Computed values

Q: What does r²SCAN give for Ar<sub>i</sub> in BaMg<sub>3</sub>Ga<sub>2</sub> (#12)?
A: The binding energy E<sub>b</sub> of one inserted Ar atom is -2.22 eV, the volume change on inserting one Ar atom is 31.5 Å³ and the total magnetic moment of the cell with one extra Ar atom relative to the pristine cell is 0.00 μ_B.

Q: What does r²SCAN give for Ar<sub>i</sub> in Ni<sub>2</sub>B (dinickel boride) (#140) (remark: with the framework broken)?
A: The binding energy E<sub>b</sub> of one inserted Ar atom is -12.21 eV.

Q: What does r²SCAN give for interstitial Ar in Mn2FeGe3 (Cmmm)?
A: The binding energy E<sub>b</sub> of one inserted Ar atom is -4.59 eV, the volume change on inserting one Ar atom is 15.7 Å³ and the total magnetic moment of the cell with one extra Ar atom relative to the pristine cell is 1.6 μ_B.

Q: What does r²SCAN give for Ar<sub>i</sub> in monoclinic cobalt monogermanide?
A: The binding energy E<sub>b</sub> of one inserted Ar atom is -6.97 eV and the total magnetic moment of the cell with one extra Ar atom relative to the pristine cell is 0.00 μ_B.

Q: What does r²SCAN give for interstitial Ar in ScHf6N8 (Fm-3m)?
A: The binding energy E<sub>b</sub> of one inserted Ar atom is -6.62 eV, the volume change on inserting one Ar atom is 12.6 Å³ and the total magnetic moment of the cell with one extra Ar atom relative to the pristine cell is 0.00 μ_B.